We ran rev-vdW-DF2 on the band of the rock of CH3 bonded to In (2 modes per cell) at the reacting site after the step InMe3 → InMe2* + Me* on bare Mo(110) (1.1 nm² cell) (remark: such values missed their lab check in r2SCAN+rVV10; the product may have lower forms) and found that its intensity-weighted ⟨ν̃_harm⟩ is 677 1/cm.
We ran PBEsol at r²SCAN's lattice on the V<sub>Ti</sub>–H<sub>i</sub> pair in rutile (TiO<sub>2</sub>) (charge -3, Cs symmetry, local vibrational mode: the 2nd highest of 2, a bend or wag of H across its bond to O) (remark: the perfect host has unstable modes in r2SCAN) and found that its harmonic frequency ω is 938 1/cm.
When the band of the O-H stretch of weakly hydrogen-bonded OH bonded to Si (the lower in wavenumber of 2 such; 2 modes per cell) at the reacting site before the step O-H* + SiMe3Cl → O-SiMe2Cl* + CH4 on alpha-cristobalite SiO<sub>2</sub> (101) surface carrying 4.9 × 10¹⁴ single silanols/cm² (simulation cell of 1.6 nm²) is calculated with rev-vdW-DF2 (remark: such values missed their lab check in r2SCAN+rVV10), the intensity-weighted ⟨ν̃_harm⟩ is 3539 1/cm.
When the point defect N<sub>O</sub> in hexagonal La<sub>2</sub>O<sub>3</sub> (P-3m1, No. 164) (charge +4, at a 4-fold site of O, C1 but nearly Cs symmetry, local vibrational mode: the highest of 3) is calculated with PBEsol at r²SCAN's lattice (remark: its lab check passed, but had no case like this), the harmonic frequency ω is 1060 1/cm.
When the band of the O-H stretch of OH bonded to two Zn (one mode per cell) at the reacting site after the step O-H* + O-SiH2(NHtBu)* → (O)2SiH2* + tBuNH2 (earlier: SiH2(NHtBu)2 binds at O-H and loses NHtBu as tBuNH2) on a-InGaZnO<sub>4</sub> terminated by OH at an areal density of 6.9 nm⁻² (simulation cell of 1.2 nm²) is calculated with r²SCAN+rVV10 (remark: such values missed their lab check in r2SCAN+rVV10; one small patch, and a learned potential made the glass; the product may have lower forms), the harmonic frequency ω is 3769 1/cm, the ν<sub>anh</sub> (Morse estimate) is 3579 1/cm and the harmonic band position after H → D exchange is 2745 1/cm.
We ran PBEsol at r²SCAN's lattice on S on As's site next to a vacancy of Ga in zinc-blende GaAs (F-43m) (charge -2, C3v symmetry, local vibrational mode: the only one, 2-fold degenerate) (remark: may lie within the host's longitudinal optical band) and found that its harmonic vibrational frequency (64-site supercell, single k-point) is 289 1/cm.
We ran RPBE at r²SCAN's lattice on Cd on Ga's site next to Si on Ga's site in zinc-blende GaP (F-43m) (charge 0, Cs symmetry, local vibrational mode: the 2nd highest of 3) and found that its harmonic vibrational frequency (64-site supercell, single k-point) is 458 1/cm.
When the band of the symmetric C-H stretch of CH3 bonded to Si (3 modes per cell) at the reacting site after the step N-H* + SiMe3(NMe2) → N-SiMe3* + HNMe2 on β-Si<sub>3</sub>N<sub>4</sub>(10-10) with surface densities of 4.5 nm⁻² for NH<sub>2</sub> and 4.5 nm⁻² for NH (simulation cell of 1.3 nm²) is calculated with DFT (PBEsol) (remark: such values missed their lab check in r2SCAN+rVV10; the product may have lower forms), the intensity-weighted ⟨ν̃_harm⟩ is 2944 1/cm.
When the band of the scissor of CH2 bonded to C and Ga (2 modes per cell) at the reacting site after the step O-H* + GaEt3 → O-GaEt2* + C2H6 on hydroxylated monoclinic HfO2(-111), with 2.3 terminal OH and 2.3 bridging OH per nm² (1.3 nm² cell) is calculated with r²SCAN+rVV10 (remark: such values missed their lab check in r2SCAN+rVV10; the product may have lower forms), the intensity-weighted ⟨ν̃_harm⟩ is 1439 1/cm and the harmonic band position after H → D exchange is 1052 1/cm.
We ran r²SCAN+rVV10 on a loss peak (mostly the Si-H stretch of SiH bonded to three Si) in the infrared difference spectrum (after less before, reacting groups only, field normal to the surface, 20 cm-1 line width) of the step Si-H* + Hf(NEt2)4 → Si-Hf(NEt2)3* + HNEt2 on 2×1-reconstructed (100) face of silicon with one hydrogen atom chemisorbed on every dimer atom (simulation cell of 1.2 nm²) (remark: the product may have lower forms) and found that its harmonic frequency ω is 2160 1/cm.
We ran HSE06 hybrid DFT on N on S's site next to W on Mo's site in 2H-MoS2 (P63/mmc) (2H polytype, at the measured lattice, charge -1, Cs symmetry, local vibrational mode: the 3rd highest of 4) and found that its harmonic frequency ω is 551 1/cm.
We ran RPBE at r²SCAN's lattice on the O<sub>N</sub>–F<sub>i</sub> pair in wurtzite GaN (charge 0, Cs symmetry, local vibrational mode: the 3rd highest of 5, mainly a stretch of Ga-F, in a phonon gap) (remark: its lab check passed, but had no case like this) and found that its harmonic vibrational frequency (72-site supercell, single k-point) is 431 1/cm.
We ran r2SCAN meta-GGA on the C<sub>Si</sub>–P<sub>Si</sub> pair in 4H-SiC (4H polytype, charge -1, C1 symmetry, local vibrational mode: the only one found about its light atoms, mainly a stretch of C-P) (remark: further local modes may be missing; may lie within the host's longitudinal optical band) and found that its harmonic frequency ω is 1012 1/cm and its wavenumber ν̃ in the harmonic approximation (C-13 rather than C-12 at a site 1.71 Å away from the defect's P) is 983 1/cm.
When the band of the scissor of CH2 bonded to C and Ru (mixed with the antisymmetric deformation of CH3 bonded to Pt; C-C stretch of CH2 bonded to C and Ru; one mode per cell) at the reacting site after the step Pt(MeCp)Me3 → C9H15Pt* + H* (Pt(MeCp)Me3 dissociates at a C-H bond of the ring's methyl) on adsorbate-free Ru(0001) (simulation cell of 1.0 nm²) is calculated with rev-vdW-DF2 (remark: such values missed their lab check in r2SCAN+rVV10; the product may have lower forms), the harmonic frequency ω is 1413 1/cm.
We ran r²SCAN+rVV10 on the band of the antisymmetric C-H stretch of CH3 bonded to C (6 modes per cell) at the reacting site after the step Si-H* + Hf(NEtMe)4 → Si-Hf(NEtMe)3* + HNEtMe on Si0.5Ge0.5(100)-(2×1), with one H on each dimer atom (1.2 nm² cell) (remark: one random arrangement of the alloy; the product may have lower forms) and found that its intensity-weighted ⟨ν̃_harm⟩ is 3093 1/cm, its ν<sub>anh</sub> (Morse estimate) is 2964 1/cm and its harmonic band position after H → D exchange is 2291 1/cm.
When the band of the O-H stretch of weakly hydrogen-bonded OH bonded to Al (the lower in wavenumber of 2 such; 6 modes per cell) on AlN(0001) with three OH and one H<sub>2</sub>O per four surface Al atoms (one adsorbate on each) (simulation cell of 1.0 nm²) is calculated with rev-vdW-DF2 (remark: the slab has an unscreened polarization field), the intensity-weighted ⟨ν̃_harm⟩ is 3576 1/cm.
When the Sn<sub>Ge</sub>–H<sub>i</sub> pair in diamond-cubic Ge (Fd-3m, No. 227) (at the measured lattice, charge -1, C3v symmetry, local vibrational mode: the highest of 2, mainly a stretch of Ge-H) is calculated with DFT (PBEsol) (remark: the cell may be too small), the harmonic vibrational frequency (64-site supercell, single k-point) is 1338 1/cm.
We ran RPBE at r²SCAN's lattice on the point defect Na<sub>In</sub> in bixbyite In<sub>2</sub>O<sub>3</sub> (charge -2, S6 symmetry, local vibrational mode: the only one, 2-fold degenerate, in a phonon gap) (remark: its lab check passed, but had no case like this; may lie within the host's longitudinal optical band) and found that its harmonic frequency ω is 287 1/cm.
We ran PBEsol at r²SCAN's lattice on the Ca<sub>Zr</sub>–N<sub>O</sub> pair in baddeleyite (ZrO<sub>2</sub>) (charge +3, at a 3-fold site of O, C1 symmetry, local vibrational mode: the 3rd highest of 3) (remark: its lab check passed, but had no case like this; the structure may be metastable in r2SCAN) and found that its harmonic frequency ω is 866 1/cm.